DFT results

formula & space group & system & functional & remark & result & experiment \\
\hline
normal spinel magnesium aluminum oxide & - & - & GGA-PBEsol & - & formation enthalpy -3.1 eV/atom & formation enthalpy -2312.9 kJ/mol (cubic, 298 K) \\
β-zinc diphosphide & - & Bi$_{\mathrm{P}}$ defect (site 1 of 4), substitution level 1/32 & HSE & doubtful: the cell isn't fully relaxed & substitution energy E$_{sub}$ 1.9 eV & - \\
orthorhombic HfPtSi$_2$ & Pmn2$_1$ & (010)-oriented surface, 5.7 Å slab & GGA-PBEsol & - & surface energy σ 1.7 J m-2 & - \\
L12 Fe$_3$Pt & Pm-3m & Ru$_{\mathrm{Pt}}$ defect, substitution level 1/8 & BEEF-vdW & - & substitution energy E$_{sub}$ 1.4 eV & - \\